Computed values

Compound, Space group, System, Functional, Nearest-neighbor Sc-Si distance (charge state +1) [Å], Magnitude of the Sc displacement from its lattice site for defect charge +1 [Å], Nearest-neighbor Sc-Si distance (charge state 0) [Å], Magnitude of the Sc displacement from its lattice site for defect charge 0 [Å], Nearest-neighbor Sc-Si distance (charge state -1) [Å], Magnitude of the Sc displacement from its lattice site for defect charge -1 [Å]
ordered Ge0.25Si0.75, "P-4m2, no. 115", "Ge-site Sc, an ordered alloy", r2SCAN, 2.56, 1.65, 2.60, 0.38, 2.59, 0.09